Computed values

WSe₃ (tungsten selenide) (No. 129) by PW91 (remark: doubtful: it includes the strain energy of another functional's geometry) => enthalpy of formation 0.12 eV/atom
Mg₂AuAg intermetallic (No. 225) by PBEsol => DOS near E_F (about ±0.2 eV) 0.266 states/eV per atom, Fermi-surface average of v_F 12.77 10⁵ m/s
AlB2P2As (P3m1), +3% biaxial strain in the (10-10) plane, other dimensions held by PBE => DOS near E_F (about ±0.2 eV) 0.242 states/eV per atom
MoTaSe₂Te₂ (No. 156), biaxially strained by +2.4% in the (0001) plane by rev-vdW-DF2 => volume 24.6 Å³/atom
Ti (Fm-3m) by r2SCAN => elastic stiffness constant C44 65.70 GPa, ν_H 0.340, longitudinal sound speed in the polycrystalline material 6.003 km/s, S-wave velocity of the polycrystalline material 2.955 km/s, elastic-constant Debye temperature T_D 381.5 K [experiment: Ti (P63/mmc): longitudinal speed of sound = 6100 m/s (typical value), transverse speed of sound = 3.12 km/s, Debye temperature = 425 K (calorimetric, from low-temperature specific heat, critically selected value); Ti (hcp, P63/mmc): Poisson's ratio = 0.34]
GeSb₂S₄, 2D sheet by PBE => mean in-plane stiffness (2D Young's modulus) 81.79 N/m
Al8As7Sb (Pm) by TPSS (remark: doubtful) => average electron effective mass 0.30 m0
W₃Ta₃PtAg intermetallic (No. 47), -2.25% (001) biaxial strain, out-of-plane dimension fixed by r2SCAN => DOS near E_F (about ±0.2 eV) 0.728 states/eV per atom, mean in-plane normal stress in the tension-positive convention -14.16 GPa
LaBa₂SbO₆ (No. 148), under +0.75% shear between [11̄00] and [112̄0] by PBEsol (remark: doubtful) => hole effective mass (harmonic mean over directions) 6.957 m0
TaMnB₄ (tantalum manganese boride) (No. 160) by r2SCAN => DOS near E_F (about ±0.2 eV) 0.252 states/eV per atom, spin polarisation of the electronic states near the Fermi level 50.99 %, largest atomic spin magnetic moment 2.264 μ_B
Pb3Se2Te (P-3m1), -1.5% biaxial strain in the (0001) plane by PW91 => lowest Γ-point phonon frequency excluding acoustic modes (imaginary reported as negative) 33.97 cm-1
NaTlO (Pnma), at 8 GPa by PBE => volume 15.9 Å³/atom